DFT results

r2SCAN meta-GGA gives alpha-PbO2-type tin(IV) oxide (remark: doubtful: it includes the strain energy of another functional's geometry) a ΔE_f of -1.87 eV/atom. Experiment gives SnO2 (tetragonal, P42/mnm) a formation enthalpy of -580.7 kJ/mol, or -2.006 eV/atom (298 K).
DFT (PBEsol) gives Sn2GeSi7 [Imm2, No. 44] a bulk modulus of 77 GPa.
DFT-LDA predicts that CuAu-I-type PtMn (strained +4.5% in shear between [100] and [001]) has a magnetization M of 0.00 μB/atom.
r2SCAN meta-GGA gives TiTaSi2 [Pm, No. 6] (at a pressure of 2.5 GPa) a distance from silicon to the furthest atom in its first coordination sphere of 2.937 Å and a volume change of -1.610 %.